bare Ru(0001), surface Ru atom (bonded to 9 Ru, and to Cl and Mo of the adsorbate; 0.1 Å above the adsorbate-free surface's top heavy atom; one of 2 alike) beside the adsorbed product of the step MoCl3* → MoCl2* + Cl* (earlier: MoCl5 dissociates at its bond to Cl, then the fragment gives Cl to the face), coverage 0.99 per nm²
functional: PBEsol ΔSCF on r²SCAN+rVV10 geometries
remark: its lab check passed, but had no case like this; the product may have lower forms
EB(Ru 3d5/2) (EF = 0, calibrated to one experimental line): 279.72 eV
Ru 3d5/2 core-level shift with respect to the substrate line: -0.27 eV

clean RuAl(110), surface Ru atom (bonded to 6 Al and 4 Ru, and to Cl of the adsorbate; level with the adsorbate-free surface's top heavy atom; one of 3 alike) beside reacted SiCl4 (split into Cl2Si (on Ru) and 2 × Cl (on Al and Ru)), surface coverage 1.00 nm⁻²
functional: PBEsol ΔSCF on r²SCAN+rVV10 geometries
remark: its lab check passed, but had no case like this; its calibration, in a metal, may not carry over; other products may be lower
EB(Ru 3d5/2) (EF = 0, calibrated to one experimental line): 278.66 eV